Calculated properties

At the DFT (r2SCAN) level, Mg on Hf's site next to a vacancy of O in monoclinic HfO2 (space group P21/c) (on the O site with 3 Hf neighbours at a mean 2.08 Å, net spin 0 μB at charge 0 and 1 μB at charge -1, in a metastable form at charge 0) (remark: the host also self-traps holes; such values missed their lab check) shows an emission width at 0 K (hole capture at charge -1) of 0.51 eV.
At the transition-state theory on HSE06-D3(BJ)//r²SCAN+rVV10 level, the reaction O-Mn(EtCp)* + N2H4 → O-Mn(NHNH2)* + EtCpH (co-reactant's ligand exchange; following O-H* + Mn(EtCp)2 → O-Mn(EtCp)* + EtCpH; the grafted Mn is bonded to one O and one OH of the surface) on SiO$_2$(101) surface (α-cristobalite) bearing 4.9 OH/nm² as single silanols (1.63 nm² cell) (remark: r2SCAN+rVV10 missed its lab check on barriers; the products lie above the transition state) shows a log10 of the rate constant of crossing the barrier in s⁻¹ (from the adsorbed state, 300 °C) of 3.9 and a log10 of the rate constant of crossing the barrier in s⁻¹ (from the adsorbed state, 400 °C) of 5.1.